compound	symmetry	functional	result
BeGaBO4	R3	DFT (r2SCAN)	calculated lowest direct bandgap 5.17 eV
LiSiS	R-3m	hybrid DFT (HSE06)	calculated lowest direct bandgap 1.69 eV
FePt2TaO8	Immm	r2SCAN+U	calculated lowest direct bandgap 0.68 eV
Zn4GeO6	I-42d	hybrid DFT (HSE06)	calculated lowest direct bandgap 3.30 eV; calculated band gap including spin-orbit coupling 3.29 eV; crystallographic density Dx 5.13 g cm⁻³; decomposition energy ΔEd (compound minus competing phases) 51 meV per atom
CdSn2I6	R-3	hybrid DFT (HSE06)	calculated lowest direct bandgap 2.91 eV
2H-LiNbS2	P6_3/mmc	hybrid DFT (HSE06)	calculated lowest direct bandgap 1.97 eV
BaGa2O4	Pna2_1	r2SCANh	calculated lowest direct bandgap 4.62 eV; crystallographic density Dx 5.26 g cm⁻³; decomposition energy ΔEd (compound minus competing phases) 6 meV per atom
BaMg2N2	P-3m1	hybrid DFT (HSE06)	calculated lowest direct bandgap 2.35 eV; crystallographic density Dx 4.55 g cm⁻³; decomposition energy ΔEd (compound minus competing phases) 89 meV per atom
MoSCl	F-43m	r2SCAN+rVV10	calculated lowest direct bandgap 1.11 eV
Ag2ZnGeTe4	Pc	HSE06+D3	calculated lowest direct bandgap 1.18 eV; crystallographic density Dx 6.17 g cm⁻³; decomposition energy ΔEd (compound minus competing phases) 24 meV per atom
Y5Bi3O12	Im-3m	hybrid DFT (HSE06)	calculated lowest direct bandgap 3.92 eV; calculated band gap including spin-orbit coupling 3.84 eV
TaO2Br	P4/mmm	DFT (r2SCAN)	calculated lowest direct bandgap 2.22 eV
Al3SbTe3	Pmm2	hybrid DFT (HSE06)	calculated lowest direct bandgap 1.58 eV
pyrite-type MgTe2	Pa-3	hybrid DFT (HSE06)	calculated lowest direct bandgap 1.91 eV; crystallographic density Dx 5.28 g cm⁻³; decomposition energy ΔEd (compound minus competing phases) -21 meV per atom
Cs4Hg3Zn3Ge2Se12	C2	hybrid DFT (HSE06)	calculated lowest direct bandgap 1.71 eV
RbVCl6	C2/c	hybrid DFT (HSE06)	calculated lowest direct bandgap 1.87 eV